Simulation summary

Within r2SCAN+rVV10, the band of the Si-O stretch of OH bonded to Si (mixed with the rock of CH3 bonded to C; motion of the slab's own bonds; the higher in wavenumber of 2 such; 2 modes per cell) at the reacting site after the step O-SiMe3* + ZnEt2 → O-ZnEt* + SiMe3Et (earlier: SiMe3(NMe2) binds at O-H and loses NMe2 as HNMe2) on hydroxylated (101) face of α-cristobalite SiO₂ with 4.9 OH nm⁻² present as single silanols (1.6 nm² cell) (remark: such values missed their lab check in r2SCAN+rVV10; the product may have lower forms) is found to have a harmonic vibrational frequency of the band's lowest mode of 938 1/cm and a harmonic vibrational frequency of the band's highest mode of 947 1/cm.